DFT results

Within DFT (r2SCAN), triclinic CaMoON2 [P1] is found to have a formation energy relative to the convex hull of 88 meV per atom, a cohesive energy (E_coh) of 5.49 eV/atom and a ρ of 4.86 g cm⁻³. Pd2Cu3Zn [C2/m] was studied in DFT (r2SCAN), where its density of electronic states at εF equals 0.29 per eV per atom. triclinic NaCeSn2Cl8 [P-1] was studied in r²SCAN+U, where its average QTAIM charge of Na equals 0.90 e, its average QTAIM charge of Ce equals 2.11 e, its average QTAIM charge of Sn equals 1.36 e and its average QTAIM charge of Cl equals -0.72 e. Within DFT (r2SCAN), monoclinic Ag3OsCl2F6 [C2/m] is found to have a net magnetic moment μ of 0.00 μB/atom. cubic NbMnFeGa [F-43m] was studied in DFT (r2SCAN), where its optical dielectric constant (real part, 633 nm) equals 12 and its ε2 at 633 nm equals 20. Within DFT (r2SCAN), monoclinic Sc3Zr8 [C2/m] is found to have an optical dielectric constant (real part, 633 nm) of -6.0 and an ε2 at 633 nm of 17. Within r²SCAN+rVV10, orthorhombic Cs2KMnAs2 [Ibam] is found to have a net magnetic moment μ of 0.67 μB/atom. Within DFT (r2SCAN), orthorhombic CaCuAl2 [Cmcm] is found to have a Ca 3d partial density of states at the Fermi level per eV per Ca atom of 0.41, a Cu 3d partial density of states at the Fermi level per eV per Cu atom of 0.059 and an Al 3p partial density of states at the Fermi level per eV per Al atom of 0.34.